First-principles data

The (11-20) face of HgZnSSe (P3m1) (6.1 Å film) was studied in DFT (PBEsol), where its VBM depth below vacuum equals 5.9 eV.
The (100) face of CsLiTeO4 (I-4) (15.1 Å film) was studied in DFT (PBE), where its VBM depth below vacuum equals 6.7 eV.
The (110) surface of ScInN2 (P4/mmm) (11.4 Å film) was studied in DFT (PBEsol), where its VBM depth below vacuum equals 3.9 eV.
The (100) face of ordered Ge0.5Si0.5O2 (Pmn21) (5.6 Å film) was studied in DFT (PBEsol), where its VBM depth below vacuum equals 8.1 eV.